DFT results

Q: What does r2SCAN-D4/SMD//B3LYP-D4 give for the aqueous cleavage of the Si-Si bond of SiH-Si under the dimer of a nine-atom cage cut from Si(100) and capped with H (a cluster model of silicon) by OH⁻ (3 further explicit waters, etchant at 1 mol/L, associative path) (remark: this method missed its lab check)?
A: The Gibbs energy of the reactant complex relative to the separated reactants (25 °C) is 30.7 kJ/mol, the Gibbs energy of the first transition state relative to the separated reactants (Si-O forms, 25 °C) is 49.6 kJ/mol, the Gibbs energy of the first intermediate relative to the separated reactants (adduct, 25 °C) is 32.8 kJ/mol, the Gibbs energy of the second transition state relative to the separated reactants (Si-Si breaks, 25 °C) is 50.5 kJ/mol, the Gibbs energy of the second intermediate relative to the separated reactants (with the bond broken and a new group on the center, 25 °C) is 30.1 kJ/mol and the Gibbs energy of the third transition state relative to the separated reactants (H transfer, 25 °C) is 24.7 kJ/mol.

Task: estimate the PBE0-D3(BJ)//ωB97X-D3(BJ) result for F⁻ production by DEA to gas-phase IrFCl2 with IrCl2 as the neutral fragment (remark: not checked against measurements).
Answer: thermochemical threshold energy at 0 K -0.01 eV

Q: What does LAK on r2SCAN geometries give for an O atom (bonded to 1 Ga and 2 Zn at 1.81 to 1.95 Å) in a-InGaZnO4 (low density, 5.53 g/cc) (defect-free, melt-quenched sample 6) (remark: such values missed their lab check; a learned potential made the glass)?
A: The quadrupole coupling C_Q of ¹⁷O is 3.82 MHz.

Q: What does RPBE + defect scattering theory give for a Ni atom occupying a Si lattice site in cobalt monosilicide (No. 198) (remark: not checked against measurements; only the initial slope, as a whole at.% may add far less; may not be converged with the cell's size; it's magnetic in only some functionals)?
A: The residual resistivity in the dilute limit is 402 μΩ cm per at.%.

Q: What does HSE06+rVV10 on r2SCAN+rVV10 geometries give for one hafnium atom on an unsupported InSe monolayer with one selenium vacancy on the upper side (remark: the same calculation in r2SCAN+rVV10 missed its lab check; may not be converged; the atom pulls one of the sheet's from its place; the highest hop lies on one face, not in the crossing)?
A: The energy relative to the free atom (at the transition state for passing through) is -3.92 eV and the energy relative to an adatom on the pristine sheet (at the transition state for passing through) is 0.61 eV.

Q: What does r2SCAN ΔSCF on r2SCAN+rVV10 geometries give for a surface Al atom (bonded to 4 O and 2 F; 2.7 Å below the surface's top heavy atom) of amorphous Al2O3 with a surface fluorine density of 7.2 nm⁻² (remark: its lab check passed, but had no case like this; one small patch, and a learned potential made the glass; the surface is metastable, as it has a lower form; its calibration, in a metal, may not carry over)?
A: The core-level Al 2p3/2 binding energy (from the vacuum level, calibrated to one measured line) is 81.97 eV.

Q: What does rev-vdW-DF2 give for subsurface interstitial N under the Al/Sc-terminated Al3Sc(111) surface (the most weakly bound atom of an adsorbed layer of 4.6 N atoms/nm² (4 per cell), with the others left on the surface, most stable site up to 2.15 Å deep) (remark: this method missed its lab check on pure metals)?
A: The energy relative to N on the surface is 0.10 eV.

Q: What does rev-vdW-DF2 give for an ordered monolayer of the amine C12H27N (R-NH2 → RNH2*, R = dodecyl) on bare anatase TiO2(101) (3.45 molecules per nm², 2 per cell) (remark: not checked against measurements)?
A: The reaction energy per molecule (from the uncoated surface and the gas, negative if favourable) is -2.09 eV and the reaction energy per area (from the uncoated surface and the gas, negative if favourable) is -7.2 eV/nm².

Q: What does ωB97M-V//PBE0-D3(BJ) give for the gas-phase reaction Zn(nPr)2 → ZnH(nPr) + propene (remark: not checked against measurements)?
A: The activation enthalpy at 298 K (one step) is 178.9 kJ/mol, the Gibbs energy of activation at 298 K and 1 bar (one step) is 180 kJ/mol, the Gibbs energy of activation at 500 K and 1 bar (one step) is 180 kJ/mol and the Gibbs energy of activation at 700 K and 1 bar (one step) is 179 kJ/mol.

Q: What does scalar-relativistic r2SCAN give for the Co + Rb system (two neutral atoms in free space) (lowest-energy state found, classical scattering from the repulsive branch, Co incident on Rb at rest, as a function of laboratory energy) (remark: not checked against measurements)?
A: The nuclear stopping cross section (at 169 eV) is 300 eV Å², the nuclear stopping cross section (at 507 eV) is 575 eV Å², the nuclear stopping cross section (at 1690 eV) is 1080 eV Å² and the nuclear stopping cross section (at 5069 eV) is 1660 eV Å².

Task: estimate the r2SCAN+rVV10//rev-vdW-DF2 result for the elementary step CH3C(CH2)OH* → CH3C(CH)OH* + H* at the Al/Co-terminated (110) surface of CoAl (remark: not checked against measurements; the slab's lower magnetic state isn't used).
Answer: reaction energy (each species adsorbed separately) -0.36 eV

Q: What does RPBE give for Ti adatom on C49 TiSi2(001) (Si/Ti-terminated) (non-reconstructed surface) (remark: the same calculation in r2SCAN missed its lab check on pure metals' adatoms; its lowest form is Ti on Si's site plus Si adatom; a lower path may exist; uses lower magnetic states in which it wasn't relaxed; this ideal face wouldn't be stable in equilibrium)?
A: The migration barrier (across [100]) is 2.60 eV, the activation energy of diffusion, formation plus migration (across [100], stoichiometric crystal at 300 °C) is 4.06 eV and the saddle-point energy relative to the unreconstructed defect (across [100]) is 2.07 eV.

Q: What does LDA on r2SCAN+rVV10 geometries give for polar o-HfO2 (011) (bulk Pmn2_1, free-standing slab, 2 cation layers) (orientation given for a 3.4 × 5.1 × 3.8 Å bulk cell, uncapped, face labels follow the film's initial, as-cut polarization) (remark: not checked against measurements)?
A: The energy of the crystal that it was cut from relative to the bulk monoclinic (P21/c) phase is 101.0 meV per cation.

Q: What does PBEsol give for an isolated Cu adatom on F-terminated Si(100)-(2×1) (one F per dimer atom) (surface reactions not excluded) (remark: the same calculation in r2SCAN+rVV10 missed its lab check; an atom lies within the surface; it reacts with the surface, and a lower structure may well be missing)?
A: The binding energy against the free atom (positive if bound) is 2.69 eV.

Task: estimate the scalar-relativistic Hartree-Fock result for the Sr + Bi system (two neutral atoms in free space) (lowest potential curve found, separated-atom asymptote set to zero) (remark: not checked against measurements).
Answer: interaction energy (0.35 Å apart) 10695.4 eV, interaction energy (0.4 Å apart) 7385.2 eV, interaction energy (0.45 Å apart) 5185.1 eV, interaction energy (0.5 Å apart) 3715.0 eV, interaction energy (0.6 Å apart) 2055.3 eV and interaction energy (0.7 Å apart) 1220.5 eV

Task: estimate the r2SCAN+rVV10 result for an adatom of F on free-standing monolayer 1T-SnSe2 (remark: the same atoms are lower as another defect; such values missed their lab check).
Answer: transition level above valence band (0/-1) 0.82 eV, transition level below conduction band (0/-1) 0.29 eV and transition level relative to the vacuum level (0/-1) -5.52 eV

Task: estimate the r²SCAN result for an O atom (bonded to 1 In and 3 Zn; 3.36 Å from the defect) at an O vacancy (charge 0; the missing O was bonded to 1 In and 3 Zn; nearest metals Zn at 1.5 Å, Zn at 1.7 Å, Zn at 1.8 Å, In at 2.3 Å and Zn at 3.3 Å) in amorphous 1:1:4 indium-gallium-zinc oxide (remark: such values missed their lab check; a learned potential made the glass).
Answer: quadrupole coupling C_Q of ¹⁷O 1.99 MHz and field-gradient asymmetry η 0.85

Task: estimate the rev-vdW-DF2//r2SCAN+rVV10 result for the etch step F2(g) → F (near the surface, with no covalent bond to it) + F (on 1 B) (F2 breaking its F-F bond) on monolayer h-BN (1.35 nm² cell) (remark: not checked against measurements; a spin crossing wasn't calculated; a structure isn't fully relaxed).
Answer: reverse barrier 0.20 eV

Task: estimate the r2SCAN+rVV10 result for 4-atom cobalt cluster on the (111) surface of iridium (unreacted with the surface) (remark: this method missed its lab check).
Answer: energy of the heaped or upright form less the flat-lying form 1.00 eV

Q: What does harmonic transition-state theory on rev-vdW-DF2 give for the reaction CHOH* → CH* + OH* on Si-terminated CoSi2(111) (remark: this method missed its lab check on barriers)?
A: The log10 of the forward rate constant in s⁻¹ (200 °C) is 7.9, the log10 of the forward rate constant in s⁻¹ (300 °C) is 8.7, the log10 of the forward rate constant in s⁻¹ (400 °C) is 9.3 and the log10 of the backward rate constant in s⁻¹ (300 °C, per site at unit coverages) is 4.7.

Q: What does ωB97M-V//PBE0-D3(BJ) give for the gas-phase reaction SiMe3(acac) → SiMe3 + acac (acac: acetylacetonato) (remark: not checked against measurements)?
A: The bond dissociation enthalpy at 298 K is 415.0 kJ/mol, the Gibbs energy of reaction at 298 K and 1 bar is 358 kJ/mol, the Gibbs energy of reaction at 500 K and 1 bar is 317 kJ/mol and the Gibbs energy of reaction at 700 K and 1 bar is 276 kJ/mol.

Q: What does PBEsol (partly with r2SCAN force constants) + T-matrix and Boltzmann transport give for a Rh atom occupying a Si lattice site in 4H-carborundum (4H, hex. Si site, net charge +1, 1E+20 defects/cc, 300 K, relaxation-time approx., excl. free-carrier scattering) (remark: the same calculation in r2SCAN missed its lab check on dopants that give free carriers; the defect's scattering is probably a little low; from a small supercell, whose images affect the defect strongly)?
A: The phonon frequency (below which 50% of the heat is carried) is 2.6 THz and the phonon mean free path (below which 50% of the heat is carried) is 880 nm.

Task: estimate the r2SCAN molecular dynamics result for a knocked-on germanium atom in germanium (No. 227) (144-atom simulation box at 0 K, one trajectory at recoil energy 27.1 eV, 4 bonded Ge neighbours, knock-on along [0.69 1 -0.38] at 54° to the direction towards one of them, Ge atom 4.5 Å forward along the recoil axis and 1.3 Å off it).
Answer: kinetic energy of the struck atom (at 5.3 fs) 26.21 eV, kinetic energy of the struck atom (at 8.01 fs) 25.33 eV, kinetic energy of the struck atom (at 12.16 fs) 23.94 eV, kinetic energy of the struck atom (at 17.87 fs) 22.57 eV, kinetic energy of the struck atom (at 26.72 fs) 20.69 eV and kinetic energy of the struck atom (at 39.68 fs) 14.50 eV

Task: estimate the rev-vdW-DF2 result for solid Co(C15H27Si)(C6H10) (C15H27Si has SMILES Cc1c(C)c([Si](C)(C)C(C)(C)C)[c-](C)c1C, C6H10 has SMILES C=C(C)C(=C)C) (molecular crystal, P-1 symmetry, primitive-cell Z = 2, hypothetical structure with the Rh analogue as template).
Answer: mean Co-C bond length 2.031 Å, shortest intermolecular C-H contact 2.73 Å, shortest intermolecular H-H contact 2.17 Å and shortest intermolecular C-C contact 3.64 Å

Task: estimate the rev-vdW-DF2 result for atomic H adsorbed on Si-terminated tetragonal MoSi2(112) precovered with 1.6 N(CH3)2 per nm² (A = 1.24 nm²).
Answer: net Bader charge on the adsorbate -0.63 e, work function change on adsorption 0.06 eV and highest harmonic wavenumber of the adsorbate 1975 cm-1

Task: estimate the PBEsol result for m-ZrO2 (P21/c) (in-plane lattice fixed to the polar phase's (001) plane at +1% biaxial strain, most stable orientation of this phase) (remark: not checked against measurements).
Answer: energy relative to the polar Pca21 film -51.8 meV per formula unit

Q: What does r2SCAN + Boltzmann transport with a constant mean free path give for Ca3Ir4Si4 (I-43m) (r2SCAN structure) (remark: this method missed its lab check; the bands' parts of the mean Hall coefficient nearly cancel, so unequal scattering could change even its sign)?
A: The ordinary weak-field Hall coefficient at 295 K (negative if electron-like) is -1.27 ×10⁻¹⁰ m³/C.

Q: What does transition-state theory on rev-vdW-DF2//r2SCAN+rVV10 give for the reaction [C6H6N]* + MoO2Cl2 → Cl* + [C6H6N]MoO2Cl at a full inhibitor layer of aniline (bound by aniline + OH* → C6H6N* + H2O; 3.4 per nm²), less one molecule per cell, on a-SiO2 (4.1 OH/nm²) (1.45 nm² surface unit cell, gas-phase pressure of 10 Pa) (remark: not checked against measurements; one patch of a glass that a learned potential made; the slab has a lower form; with estimated vibrations)?
A: The log10 of the rate constant of the reaction from the adsorbed state in s⁻¹ (400 °C) is 1.7.

Q: What does ωB97X-D3(BJ) give for the gas-phase ligand-exchange reaction SiH3N(CH3)2 + BCl3 → SiH2ClN(CH3)2 + BHCl2?
A: The reaction entropy at 298 K and 1 bar is 4.4 J/(mol K) and the zero-point contribution to the reaction enthalpy is 4.8 kJ/mol.

Q: What does BEEF-vdW + harmonic transition-state theory on rescaled rev-vdW-DF2 geometries and vibrations give for O out-diffusion at Al-terminated Al3Ti(110) (7 O adatoms per cell (10.0 nm⁻²), the most weakly bound one resurfacing from its preferred site at most 2.15 Å deep to its preferred surface site while the rest remain adsorbed) (remark: not checked against measurements; the layer reconstructs the surface, and other reconstructions may be lower; metastable, as a structure with another adatom moved lies lower; rough, as the saddle is mainly a motion of other atoms)?
A: The log10 of the rate constant in s⁻¹ (200 °C) is 6.0, the log10 of the rate constant in s⁻¹ (300 °C) is 7.2 and the log10 of the rate constant in s⁻¹ (400 °C) is 8.0.

Task: estimate the r2SCAN+rVV10//rev-vdW-DF2 result for adsorbed AlH(CH3)2Cl on Al-terminated Al3Ta(110) (remark: the same calculation in rev-vdW-DF2 missed its lab check).
Answer: formation energy (against Al(s), CH4(g), HCl(g) and H2(g)) -1.35 eV

Task: estimate the transition-state theory on r2SCAN-D4//PBE0-D3(BJ) result for the gas-phase reaction TiCl3(OiPr) → TiCl3(OH) + propene (remark: not checked against measurements).
Answer: log10 of the high-pressure rate constant in s⁻¹ (200 °C) -7.3, log10 of the high-pressure rate constant in s⁻¹ (300 °C) -3.6 and log10 of the high-pressure rate constant in s⁻¹ (400 °C) -0.9